First-principles data

- CdI3 [C2, monoclinic], biaxial ε∥ = +2.4%, (100) plane: mBEEF (remark: doubtful) electron band mass 1.60 mₑ
- C3Cl3N3 [C2/c, monoclinic], external pressure of 2 GPa: r²SCAN+D4 electron band mass 2.18 mₑ
- C2HBr5 [Pnma, orthorhombic], external pressure of 1.5 GPa: r²SCAN+rVV10+SOC electron band mass 1.14 mₑ
- In6GaAlN8 [P3m1], +2.4% biaxial strain in the (0001) plane: r2SCAN electron band mass 0.07 mₑ
- MgBe3SeTe3 [R3m]: SG4 electron band mass 0.36 mₑ
- 3C-SiC [F-43m, cubic], +2% biaxial strain parallel to (111), zero out-of-plane strain: AM05 electron band mass 0.29 mₑ; vs lab value: unstrained SiC (zincblende, F-43m): electron mass = 0.31 m_e
- Cs4ZnCdSb2H2 [Pm], +1% uniaxial strain along [001]: PBEsol electron band mass 0.40 mₑ
- C2H6Se6 [P2_1/c, monoclinic]: rVV10 electron band mass 1.31 mₑ
- B-Nb2O5 [C2/c, monoclinic]: r2SCAN electron band mass 1.25 mₑ; vs lab value: Nb2O5 (phase not stated): electron mass = 3 m_e (density-of-states)
- YGaO3 [Pm-3m, cubic], cell parameters taken from LaGaO3: rSCAN electron band mass 0.54 mₑ
- BaLuO6I [P312, trigonal]: PBEsol+D3(BJ) electron band mass 0.57 mₑ
- C2H3InClN [P2_1/m, monoclinic], external pressure of 0.5 GPa: r²SCAN+D3(BJ) electron band mass 0.13 mₑ
- Ba2LaTaO6 [R-3, rhombohedral]: PBEsol (remark: doubtful: the cell's symmetry or starting geometry may have kept it from a lower structure) electron band mass 0.84 mₑ
- ordered Cd0.125Mg0.875S0.75Se0.25 [P3m1, trigonal], biaxial ε∥ = +2%, (0001) plane: r2SCAN electron band mass 0.30 mₑ
- Al2SSe2 [I4_1md, tetragonal], external pressure of 1 GPa: HSE06 electron band mass 0.39 mₑ
- ordered Sr0.5Ca1.5ZnNAs [Pm, monoclinic]: PBEsol electron band mass 0.70 mₑ